Calculated properties

When a 2D sheet of ReMoS<sub>4</sub> is calculated with DFT-r2SCAN, the E<sub>vac</sub> − E<sub>F</sub> is 4.5 eV.
We ran r²SCAN+rVV10 on a 2D sheet of ReOsO<sub>6</sub> (+0.8% in-plane biaxial strain) (remark: doubtful) and found that its E<sub>vac</sub> − E<sub>F</sub> is 6.1 eV.
When a 2D sheet of ZrSiTe (zirconium silicon telluride) is calculated with DFT (LDA) (remark: doubtful), the E<sub>vac</sub> − E<sub>F</sub> is 5.0 eV.
We ran r²SCAN+rVV10 on a 2D sheet of LiC<sub>12</sub> and found that its E<sub>vac</sub> − E<sub>F</sub> is 3.3 eV.